formula  space group  case  functional  remark  result
Cl adsorbed on clean GaAs(110), coverage 13.3 nm⁻²  -  reaction Cl(g) → Cl(surface), simulation cell with a 1.35 nm² cross-section parallel to the surface  HSE06//r2SCAN+rVV10  r2SCAN+rVV10 missed its lab check on metals; a rebuilt layer, which a real surface needn't reach  integral reaction energy at this coverage, averaged from zero coverage -2.75 eV
AlH3 adsorbed on Al/Ru-terminated RuAl(110)  -  -  detailed balance with unit sticking on optB88-vdW//rev-vdW-DF2  the same calculation in rev-vdW-DF2 missed its lab check on binding energies  common logarithm of the desorption rate coefficient k_des in s⁻¹ at 200 °C -22.8; common logarithm of the desorption rate coefficient k_des in s⁻¹ at 300 °C -16.1; common logarithm of the desorption rate coefficient k_des in s⁻¹ at 400 °C -11.4
PtAl2  Fm-3m  dissolved Pd, rich limits set by the pure elements or spontaneous vacancies, ignoring other compounds  PBEsol on r2SCAN geometries  the same calculation in r2SCAN missed its lab check  Pt-rich equilibrium activation enthalpy of diffusion via V_Al, with its most stable site as the zero of energy 2.13 eV; equilibrium activation energy for diffusion by the Al vacancy mechanism, relative to its most stable site (Al-rich limit) 6.25 eV
Zn2SnO4 (P4122) with Cl on 1.56% of the O sites (7.7×10²⁰ cm⁻³)  -  periodic array of neutral dopants, site beside 3 Zn and 1 Sn, at the undoped r2SCAN lattice, no spin-orbit coupling  LAK on r2SCAN geometries  not checked against measurements  Fermi-surface band velocity as a fraction of the undoped band's, corrected for folding by the dopant superlattice 0.99; Bloch spectral weight of the unfolded band at the Fermi level EF 98 %; Cl band character at EF 0.9 %; wavefunction weight of the undoped band on the replaced atom at kF 0.8 %
6-layer WS2 multilayer stacked AbA BcB CaC AbA CaC AbA from the bottom up  -  site letters run upward through the stack, cations lowercase and anions uppercase  HSE06 on r2SCAN+rVV10 geometries  not checked against measurements  difference in mean electrostatic potential at the atomic sites (layer 2 minus layer 1, counted from the bottom) -41.7 mV; difference in mean electrostatic potential at the atomic sites (layer 3 minus layer 2, counted from the bottom) -49.2 mV; difference in mean electrostatic potential at the atomic sites (layer 4 minus layer 3, counted from the bottom) -49.2 mV; difference in mean electrostatic potential at the atomic sites (layer 5 minus layer 4, counted from the bottom) 48.5 mV; difference in mean electrostatic potential at the atomic sites (layer 6 minus layer 5, counted from the bottom) -54.1 mV
wurtzite GaN  P63mc, #186  As-Be pair (As_N–Be_i), charge +2, atom: As with 4 Ga at 2.26 to 2.28 Å and 1 Be at 2.90 Å, part of the defect  HSE06 ΔSCF on r2SCAN geometries  such values missed their lab check  As 3d core-level shift with respect to As_Ga in the +2 charge state -4.30 eV
non-crystalline In–Ga–Zn oxide with [In]:[Ga]:[Zn] = 1:3:2  -  O atom (bonded to 1 In and 2 Ga; 3.61 Å from the defect) at interstitial H (charge +1; as a hydroxyl; nearest metals Ga at 2.3 Å, Zn at 2.4 Å, Zn at 2.5 Å, Zn at 2.7 Å and Ga at 2.9 Å)  DFT-r2SCAN  not checked against measurements; a learned potential made the glass; includes a lasting rearrangement of the glass; without the cell's charged background, about 0.2 eV higher per unit of positive charge; with the core hole its sign may differ  O 1s binding energy shift without final-state effects, relative to the O average in the defect-free film 0.20 eV; initial-state chemical shift of the O 1s XPS binding energy from the same atom's defect-free value 0.08 eV
ordered In0.25Al0.75As  P-43m, #215  W in an interstitial position (W_i), ordered alloy, chemical potentials referenced to the elemental phases  DFT-HSE06  a lower state may be missing; a hybrid suits this metal reservoir poorly; not checked against measurements  defect formation energy at mid-gap 4.64 eV; most stable charge state with the Fermi level at midgap 1 e; defect formation energy ΔHD,q (q = +3, EF = EV) 2.83 eV; defect formation energy ΔHD,q (q = +2, EF = EV) 2.96 eV; defect formation energy ΔHD,q (q = +1, EF = EV) 3.57 eV; defect formation energy ΔHD,q (q = 0, EF = EV) 4.70 eV
a-InZnO (In:Zn = 1:2)  -  O atom (neighbours Zn at 2.02 Å (which has 4 O), Zn at 2.04 Å (4 O), In at 2.09 Å (5 O), In at 2.16 Å (6 O)), pristine, quenched model 1, 1 eV broadening, energies calibrated against the measured ZnO peak  r2SCAN with half a core hole  such values missed their lab check; a learned potential made the glass  rising-edge energy at 0.25 Mb in the O K-edge absorption spectrum 532.07 eV; intensity-weighted mean energy of the O K-edge absorption (528–548 eV) 538.69 eV; position of the 1st of 3 absorption peaks at the O K edge 534.0 eV; O K-edge absorption peak energy (2nd of 3 peaks) 537.1 eV; position of the 3rd of 3 oxygen K-edge X-ray absorption peaks 545.6 eV
wurtzite AlN  -  Ca-H pair (Ca_Al–H_i), charge -1, spin 1/2, about Cs symmetry, nucleus: N with 3 Al at 1.82 to 1.85 Å and 1 Ca at 2.21 Å, 2.13 Å from the atom with the most spin, mean of 2 alike  r2SCAN on HSE06 geometries  this charge is never the stable one; in a test radical the isotropic part was over 25% off the all-electron value  a_iso(¹⁴N) 19.9 MHz; axial part b of the ¹⁴N hyperfine interaction (A∥ = a_iso + 2b) 6.38 MHz
gaseous GeH2(OMe)  -  name: dihydrido(methoxo)germanium  binary-encounter-Bethe (BEB) theory on G0W0 levels//ωB97X-D3(BJ)  not checked against measurements  electron energy at the peak of the ionisation cross section 71 eV
CH2CN* on Al/Cu-terminated η2-CuAl(001), Miller indices in the b < c < a setting  -  -  rev-vdW-DF2  -  net atoms-in-molecules (AIM) charge of the adsorbate -0.89 e; adsorption-induced work function change at a coverage of one adsorbate per 1.23 nm² -0.18 eV; upper end of the adsorbate's harmonic vibrational spectrum 3053 cm⁻¹